{"compound": "Ca3Cu4Zn2", "space_group": "C2/m", "method": "DFT (r2SCAN)", "reflectivity (450 nm) [%]": 62, "reflectivity (550 nm) [%]": 72, "reflectivity (633 nm) [%]": 69, "reflectivity (650 nm) [%]": 69}
{"compound": "YTi5", "space_group": "P-62m", "method": "DFT (r2SCAN)", "reflectivity (450 nm) [%]": 57, "reflectivity (550 nm) [%]": 61, "reflectivity (633 nm) [%]": 57, "reflectivity (650 nm) [%]": 57}
{"compound": "A-site-ordered perovskite LaCu3Mn4O12", "method": "r2SCAN+U", "reflectivity (450 nm) [%]": 29, "reflectivity (550 nm) [%]": 22, "reflectivity (633 nm) [%]": 20, "reflectivity (650 nm) [%]": 20}
{"compound": "SrPd3Te", "space_group": "I4mm", "method": "DFT (r2SCAN)", "reflectivity (450 nm) [%]": 43, "reflectivity (550 nm) [%]": 49, "reflectivity (633 nm) [%]": 45, "reflectivity (650 nm) [%]": 45}
{"compound": "Fe5Si", "space_group": "Cmmm", "method": "DFT (r2SCAN)", "reflectivity (450 nm) [%]": 49, "reflectivity (550 nm) [%]": 56, "reflectivity (633 nm) [%]": 59, "reflectivity (650 nm) [%]": 60}
{"compound": "HfTiP2", "space_group": "P63mc", "method": "DFT (r2SCAN)", "reflectivity (450 nm) [%]": 44, "reflectivity (550 nm) [%]": 48, "reflectivity (633 nm) [%]": 53, "reflectivity (650 nm) [%]": 55}
{"compound": "Hf6PtAu", "space_group": "Pm-3", "method": "DFT (r2SCAN)", "reflectivity (450 nm) [%]": 63, "reflectivity (550 nm) [%]": 69, "reflectivity (633 nm) [%]": 66, "reflectivity (650 nm) [%]": 65}
{"compound": "Ti4CuAuN2", "space_group": "P-6m2", "method": "DFT (r2SCAN)", "reflectivity (450 nm) [%]": 50, "reflectivity (550 nm) [%]": 51, "reflectivity (633 nm) [%]": 52, "reflectivity (650 nm) [%]": 51}
{"compound": "AgAu3Ga2", "space_group": "C2/c", "method": "DFT (r2SCAN)", "reflectivity (450 nm) [%]": 69, "reflectivity (550 nm) [%]": 73, "reflectivity (633 nm) [%]": 74, "reflectivity (650 nm) [%]": 74}
{"compound": "Ag2Au4In", "space_group": "I4/mmm", "method": "DFT (r2SCAN)", "reflectivity (450 nm) [%]": 61, "reflectivity (550 nm) [%]": 82, "reflectivity (633 nm) [%]": 85, "reflectivity (650 nm) [%]": 85}
{"compound": "Pd2ZnBi", "space_group": "P4/mmm", "method": "DFT (r2SCAN)", "reflectivity (450 nm) [%]": 59, "reflectivity (550 nm) [%]": 61, "reflectivity (633 nm) [%]": 66, "reflectivity (650 nm) [%]": 67}
{"compound": "NiAu3Bi8", "space_group": "R-3", "method": "r2SCAN+rVV10", "reflectivity (450 nm) [%]": 67, "reflectivity (550 nm) [%]": 70, "reflectivity (633 nm) [%]": 69, "reflectivity (650 nm) [%]": 69}
{"compound": "Ti2RhAu", "space_group": "P4/mmm", "method": "DFT (r2SCAN)", "reflectivity (450 nm) [%]": 48, "reflectivity (550 nm) [%]": 47, "reflectivity (633 nm) [%]": 56, "reflectivity (650 nm) [%]": 58}
{"compound": "Ba2Ag5GaAl4", "space_group": "Amm2", "method": "DFT (r2SCAN)", "reflectivity (450 nm) [%]": 56, "reflectivity (550 nm) [%]": 55, "reflectivity (633 nm) [%]": 57, "reflectivity (650 nm) [%]": 57}
{"compound": "PtAu2Bi6", "space_group": "P-31m", "method": "r2SCAN+rVV10", "reflectivity (450 nm) [%]": 68, "reflectivity (550 nm) [%]": 67, "reflectivity (633 nm) [%]": 71, "reflectivity (650 nm) [%]": 72}
{"compound": "Hf3Ni2Cu3", "space_group": "P-62m", "method": "DFT (r2SCAN)", "reflectivity (450 nm) [%]": 53, "reflectivity (550 nm) [%]": 49, "reflectivity (633 nm) [%]": 51, "reflectivity (650 nm) [%]": 53}
{"compound": "Zr4RhCu", "space_group": "P4/mmm", "method": "DFT (r2SCAN)", "reflectivity (450 nm) [%]": 58, "reflectivity (550 nm) [%]": 61, "reflectivity (633 nm) [%]": 58, "reflectivity (650 nm) [%]": 58}
{"compound": "ScZrCu4Al2", "space_group": "P4/mmm", "method": "DFT (r2SCAN)", "reflectivity (450 nm) [%]": 34, "reflectivity (550 nm) [%]": 43, "reflectivity (633 nm) [%]": 49, "reflectivity (650 nm) [%]": 50}
{"compound": "TaMnPt2", "space_group": "P4/mmm", "method": "DFT (r2SCAN)", "reflectivity (450 nm) [%]": 57, "reflectivity (550 nm) [%]": 56, "reflectivity (633 nm) [%]": 59, "reflectivity (650 nm) [%]": 59}
{"compound": "Ni2RuIr", "space_group": "Cm", "method": "DFT (r2SCAN)", "reflectivity (450 nm) [%]": 72, "reflectivity (550 nm) [%]": 76, "reflectivity (633 nm) [%]": 77, "reflectivity (650 nm) [%]": 78}
{"compound": "Mn2NbGa", "space_group": "Fm-3m", "method": "DFT (r2SCAN)", "reflectivity (450 nm) [%]": 50, "reflectivity (550 nm) [%]": 47, "reflectivity (633 nm) [%]": 55, "reflectivity (650 nm) [%]": 57}
{"compound": "La3ScSb2", "space_group": "Immm", "method": "r2SCAN+rVV10", "reflectivity (450 nm) [%]": 38, "reflectivity (550 nm) [%]": 37, "reflectivity (633 nm) [%]": 38, "reflectivity (650 nm) [%]": 39}
{"compound": "TiNb12Al3", "space_group": "Pmmm", "method": "DFT (r2SCAN)", "reflectivity (450 nm) [%]": 57, "reflectivity (550 nm) [%]": 60, "reflectivity (633 nm) [%]": 62, "reflectivity (650 nm) [%]": 63}
{"compound": "Pd6AuIn", "space_group": "P-6m2", "method": "DFT (r2SCAN)", "reflectivity (450 nm) [%]": 51, "reflectivity (550 nm) [%]": 57, "reflectivity (633 nm) [%]": 63, "reflectivity (650 nm) [%]": 63}
{"compound": "Hf6ZnSb2", "space_group": "P-62m", "method": "DFT (r2SCAN)", "reflectivity (450 nm) [%]": 50, "reflectivity (550 nm) [%]": 51, "reflectivity (633 nm) [%]": 53, "reflectivity (650 nm) [%]": 53}
{"compound": "sudovikovite (PtSe2)", "method": "r2SCAN+rVV10", "reflectivity (450 nm) [%]": 52, "reflectivity (550 nm) [%]": 47, "reflectivity (633 nm) [%]": 47, "reflectivity (650 nm) [%]": 48}
{"compound": "CuInZrTe2Se", "space_group": "Cmcm", "method": "r2SCAN+rVV10", "reflectivity (450 nm) [%]": 45, "reflectivity (550 nm) [%]": 45, "reflectivity (633 nm) [%]": 48, "reflectivity (650 nm) [%]": 48}
{"compound": "CaYSc2S4", "space_group": "P2/m", "method": "DFT (r2SCAN)", "reflectivity (450 nm) [%]": 6, "reflectivity (550 nm) [%]": 45, "reflectivity (633 nm) [%]": 67, "reflectivity (650 nm) [%]": 70}
{"compound": "BaAg2Au3", "space_group": "Cmcm", "method": "DFT (r2SCAN)", "reflectivity (450 nm) [%]": 51, "reflectivity (550 nm) [%]": 61, "reflectivity (633 nm) [%]": 61, "reflectivity (650 nm) [%]": 61}
{"compound": "La8Ge3SbTe4", "space_group": "R-3m", "method": "r2SCAN+rVV10", "reflectivity (450 nm) [%]": 34, "reflectivity (550 nm) [%]": 33, "reflectivity (633 nm) [%]": 31, "reflectivity (650 nm) [%]": 31}
{"compound": "Th4Sb2AsP", "space_group": "P2/m", "method": "r2SCAN+rVV10", "reflectivity (450 nm) [%]": 35, "reflectivity (550 nm) [%]": 32, "reflectivity (633 nm) [%]": 27, "reflectivity (650 nm) [%]": 28}
{"compound": "SrNi2Cu4", "space_group": "I4/mmm", "method": "DFT (r2SCAN)", "reflectivity (450 nm) [%]": 53, "reflectivity (550 nm) [%]": 57, "reflectivity (633 nm) [%]": 59, "reflectivity (650 nm) [%]": 59}